{"compound": "GeFCl", "space_group": "P1", "system": "neutral Cl vacancy (2-fold site), 36-atom cell", "method": "r2SCANh", "calculated gap between filled and empty levels [eV]": 1.864, "net spin moment of the cell [μB]": 1, "largest spin moment on one atom [μB]": 0.119}
{"compound": "ordered Sc0.8In0.2N", "space_group": "R-3m", "system": "neutral vacant scandium site (site 1 of 2), 30-atom simulation cell", "method": "PBE0", "remark": "doubtful", "net spin moment of the cell [μB]": 0.500, "largest spin moment on one atom [μB]": 0.105}
{"compound": "Ti3Si2", "space_group": "P4/mbm", "system": "manganese substitutional on titanium (4-fold site), 1 in every 18 substituted", "method": "PBEsol", "density of states within about 0.4 eV of the Fermi level [states/eV per atom]": 0.770, "spin polarisation near the Fermi level [%]": 3.12, "net spin moment of the cell [μB]": 1.589, "largest spin moment on one atom [μB]": 2.275}
{"compound": "VPt14Zn", "space_group": "P4/mmm", "system": "nickel substitutional on platinum (site 1 of 5), 1 in every 28 substituted", "method": "PBEsol", "substitution energy [eV]": -0.29}
{"compound": "TiTa5W6 (001)", "space_group": "Immm", "system": "6.8 Å thick film", "method": "r2SCAN", "mean distance to the nearest neighbour [Å]": 2.740, "distance between the film's outermost nuclei [Å]": 4.487, "shortest distance between two atoms [Å]": 2.732}
{"compound": "TiNiCo6", "space_group": "Fm-3m", "method": "SCAN", "remark": "doubtful: it includes the strain energy of another functional's geometry", "formation energy [eV per atom]": -0.10}
{"compound": "Ca2Au3Ga4Al", "space_group": "C222", "system": "Sn substituting for Ga (site 2 of 3), 1 in 12", "method": "r2SCAN+SOC", "density of states within about 0.4 eV of the Fermi level [states/eV per atom]": 0.374}
{"compound": "HgHI", "space_group": "P1", "system": "freestanding sheet, 2 ML", "method": "HSE06+D3", "cleavage energy [J/m²]": 0.08}
{"compound": "VRuCoGa", "space_group": "P4mm", "method": "HSEsol", "calculated band gap [eV]": 0.00}
{"compound": "Mo2Al (10-11)", "space_group": "P-3m1", "system": "6.6 Å thick film", "method": "PBEsol", "work function [eV]": 3.99}
{"compound": "Ca3EuP2Br2", "space_group": "Pm", "method": "MACE-MPA-0 (machine-learned potential)", "volume [Å³ per atom]": 28.6}
{"compound": "PtPd5GeSi2 (010)", "space_group": "Amm2", "system": "16.7 Å thick film", "method": "r2SCAN", "density of states within about 0.2 eV of the Fermi level [states/eV per atom]": 0.206}
{"compound": "SbBO3", "system": "titanium substitutional on antimony in a sheet, 1 in every 6 substituted", "method": "BEEF-vdW", "remark": "doubtful", "ionization potential [eV]": 4.04}
{"compound": "Sc5Co4Ni", "space_group": "P4/mmm", "system": "iron substitutional on cobalt (site 1 of 2), 1 in every 16 substituted", "method": "PBEsol", "density of states within about 0.4 eV of the Fermi level [states/eV per atom]": 0.587, "spin polarisation near the Fermi level [%]": 7.76, "net spin moment of the cell [μB]": 3.05, "largest spin moment on one atom [μB]": 0.472}
{"compound": "Rb2HgGeSe4 (100)", "space_group": "I-4", "system": "7.7 Å thick film", "method": "N12-SX", "electron affinity [eV]": 3.19}
{"compound": "Fe2Co5RuGa8", "space_group": "I4/mmm", "method": "PBEsol", "formation energy [eV per atom]": -0.29}
{"compound": "wolfram (W)", "system": "substitutional lithium, 1 in every 32 substituted", "method": "r2SCAN+SOC", "substitution energy [eV]": 1.60}
{"compound": "PbInGaO4", "space_group": "Imma", "method": "MACE-MPA-0+D3(BJ) (machine-learned potential)", "shear modulus (Hill average) [GPa]": 29.75, "Young's modulus (Hill average) [GPa]": 81.86, "highest zone-centre vibration of the computed cell [cm⁻¹]": 584.7, "Poisson's ratio (Hill average)": 0.376, "longitudinal speed of sound in a polycrystal [km/s]": 4.392, "transverse speed of sound in a polycrystal [km/s]": 1.960}
{"compound": "Co3Se4O10Cl2", "space_group": "C2/m", "system": "indium substitutional on cobalt (site 1 of 2), 1 in every 6 substituted", "method": "r2SCAN", "substitution energy [eV]": -0.19}
{"compound": "KNCO", "space_group": "R3m", "system": "germanium substitutional on nitrogen, 1 in every 16 substituted", "method": "PET-OMat-S (machine-learned potential)", "substitution energy [eV]": 4.03}
{"compound": "ordered Sc2Te1.75Se1.25", "space_group": "Pm", "method": "r2SCAN", "remark": "doubtful: the gap is so narrow that the bands may be inverted", "hole mass (harmonic mean over directions) [m_e]": 0.409}
{"compound": "germanium carbide (GeC)", "space_group": "P42/mnm", "method": "PET-OMat-S (machine-learned potential)", "shear modulus (Hill average) [GPa]": 121.2, "Young's modulus (Hill average) [GPa]": 287.6, "elastic constant C11 [GPa]": 292.6, "elastic constant C12 [GPa]": 83.56, "elastic constant C13 [GPa]": 59.06, "elastic constant C33 [GPa]": 392.4}
{"compound": "VSi2O6 (001)", "space_group": "C2/c", "system": "10.0 Å thick film", "method": "r2SCAN+rVV10", "density of states within about 0.2 eV of the Fermi level [states/eV per atom]": 0.201, "spin polarisation near the Fermi level [%]": 100, "largest spin moment on one atom [μB]": 1.311}
{"compound": "LaZn2GeN", "space_group": "Cmcm", "method": "PET-OMAD-S (machine-learned potential)", "volume [Å³ per atom]": 16.5}